{"formula": "GdO(NO3)", "sg": "Aem2", "xc": "r²SCAN+rVV10", "net magnetic moment [μB/atom]": 0.0}
{"formula": "Ba2MgAl7", "sg": "P-4m2", "case": "(101) surface", "xc": "r²SCAN+rVV10", "surface energy [J/m2]": 1.0}
{"formula": "hexagonal GdHfB4", "sg": "#191", "xc": "r²SCAN", "bulk modulus [GPa]": 202}
{"formula": "monoclinic CaLaMgWO6", "sg": "#7", "xc": "r²SCAN+U", "formation energy [eV/atom]": -3.1}
{"formula": "monoclinic Al5Sb3Te3", "sg": "#8", "xc": "derived from HSE06, and from the study of doping limits (r²SCAN+rVV10, against HSE06's band edges)", "span between the two doping limits [eV]": 1.02}
{"formula": "Mg2Ge2As3P", "sg": "C2", "case": "interstitial S", "xc": "the study of a defect (r²SCAN, against HSE06's band edges)", "defect's formation energy in mid-gap, under the growth that favours it [eV]": 2.81, "interstitial's formation energy in mid-gap, from its element [eV]": 0.71}
{"formula": "Ni2Ir", "sg": "Immm", "case": "(031) surface", "xc": "r²SCAN+rVV10", "work function [eV]": 5.2}
{"formula": "Bi16Ti15VO56", "sg": "P-1", "xc": "r²SCAN", "volume [Å³/atom]": 13}
{"formula": "triclinic CsGeTaS5(011) surface", "sg": "#2", "xc": "RPBE", "remark": "relaxed again to a b axis 13% longer than its try's", "adsorption energy of H by RPBE [eV]": 0.58}
{"formula": "orthorhombic MnFe4Si3", "sg": "#38", "xc": "r²SCAN", "formation energy [eV/atom]": -0.3}
{"formula": "hexagonal RbLa2Se3(0001) surface", "sg": "#194", "xc": "r²SCAN", "work function [eV]": 1.5}
{"formula": "RbNa5Bi2", "sg": "Immm", "xc": "r²SCAN+rVV10", "volume [Å³/atom]": 38}
{"formula": "tetragonal Si2H2S3(110) surface", "sg": "#114", "xc": "r²SCAN+rVV10", "surface energy [J/m2]": 0.1}
{"formula": "cubic LiEu4B3N6", "sg": "#229", "case": "neutral vacant N site", "xc": "r²SCAN", "change of the net moment by a vacancy [μB]": 1}
{"formula": "triclinic Pt13B2", "sg": "#2", "xc": "r²SCAN", "volume [Å³/atom]": 15}
{"formula": "tetragonal Ba4Sc3O10", "sg": "#139", "xc": "r²SCAN", "shear modulus [GPa]": 47, "Young's modulus [GPa]": 125}
{"formula": "hexagonal Sr9Ge5", "sg": "#176", "xc": "r²SCAN", "computed band gap [eV]": 0.2}
{"formula": "orthorhombic CaHo2ZrN4", "sg": "#42", "case": "neutral vacant N site", "xc": "r²SCAN", "remark": "4f moments left out", "change of the net moment by a vacancy [μB]": 0.00}
{"formula": "tetragonal Pt4Ag5", "sg": "#139", "xc": "r²SCAN", "net magnetic moment [μB/atom]": 0.0}
{"formula": "Ba12NiRu3O28", "sg": "P1", "xc": "r²SCAN", "remark": "the magnetic order is undecided", "largest atomic moment [μB]": 0.63, "magnetisation [T]": 0.07, "lead of parallel spins over the best other order [meV per magnetic atom]": 1}
{"formula": "Mn3Co2RhAs3", "sg": "Amm2", "case": "(131) surface", "xc": "BEEF-vdW, on RPBE's structures", "adsorption energy of O by BEEF-vdW [eV]": -0.54, "adsorption energy of N by BEEF-vdW [eV]": -0.26, "adsorption energy of N less that of O by BEEF-vdW [eV]": 0.28}
{"formula": "orthorhombic Zr2Co3Ge4(101) surface", "sg": "#64", "case": "nonmagnetic calculation", "xc": "r²SCAN", "work function [eV]": 4.3}
{"formula": "cubic FeCo10B3", "sg": "#225", "xc": "r²SCAN", "net magnetic moment [μB/atom]": 1.2}
{"formula": "rhombohedral Hf5Al2C3", "sg": "#166", "case": "fluorine dissolved at low concentration", "xc": "r²SCAN", "heat of solution of F on C's site [eV]": -2.88, "heat of solution of F on C's site at saturation [eV]": 2.12, "change of volume by one atom of F on C's site [Å³]": -0.9}
{"formula": "orthorhombic RbAg3Cd2", "sg": "#63", "xc": "r²SCAN", "volume [Å³/atom]": 26}
{"formula": "orthorhombic TlTiWO5F", "sg": "#46", "xc": "r²SCAN", "volume [Å³/atom]": 15}
{"formula": "monoclinic Li3TaO4", "sg": "#13", "xc": "r²SCAN+rVV10", "bulk modulus [GPa]": 105}
{"formula": "orthorhombic Na2La2Pd24As16O", "sg": "#38", "case": "nonmagnetic calculation", "xc": "r²SCAN", "density [g/cm³]": 8.98, "cohesive energy [eV/atom]": 4.01, "states at Fermi level [per eV per atom]": 0.448}
{"formula": "tetragonal BeZnGe2As4(100) surface", "sg": "#82", "xc": "r²SCAN", "remark": "on (100), next to As and Be", "barrier to splitting gaseous H2 in r2SCAN [eV]": 0.596, "barrier to splitting adsorbed H2 in r2SCAN [eV]": 0.67, "transition-state energy for splitting H2 in r2SCAN [eV]": 0.60}
{"formula": "spinel Na2WO4", "case": "neutral vacant O site, O-rich regime", "xc": "r²SCAN", "formation energy [eV]": 5.4}
{"formula": "orthorhombic Cu2GeTe3(101) surface", "sg": "#44", "xc": "r²SCAN+rVV10", "surface energy [J/m2]": 0.5}
{"formula": "tetragonal LaAu2Si2", "sg": "#139", "case": "neutral vacant La site, La-rich regime", "xc": "r²SCAN", "formation energy [eV]": 4.6}